When rock-salt SrO with 4 Mg for Sr in 16 formula units (one quasi-random cell, stress-free, space group P1, pseudocubic axes a ≤ b ≤ c) is calculated with PBEsol (remark: not checked against measurements; includes local shifts around the defects), the mean Sr polar displacement along the a axis is 0.031 Å, the average polar displacement of Sr along b is 0.067 Å, the average polar shift of Sr in the c direction is 0.032 Å and the ionic polarization calculated from formal charges is 13.8 μC cm⁻².